Calculated properties

Task: estimate the SevenNet-0 (machine-learned potential) result for the (111) face of platinum(II,IV) oxide (Pt3O4) (#223) (4.8 Å film).
Answer: surface energy 1.03 J/m²

Q: What does HSE give for Cd2HgZnTe4 (#111)?
A: The lattice constant a is 6.454 Å and the lattice constant c is 6.460 Å.

Q: What does GGA-PBEsol give for Ta2CoSi2 (#71) (remark: doubtful: it relaxed to a cell whose proportions differ from the given one's by over 8%)?
A: The calculated band gap is 0.00 eV.

Q: What does MS-PBEl give for the neutral S vacancy (V_S) (next to 4 Mg) in MgCdS2 (#160) (32-atom cell, from the pure elements) (remark: doubtful: it includes the strain energy of another functional's geometry)?
A: The formation energy is 4.37 eV.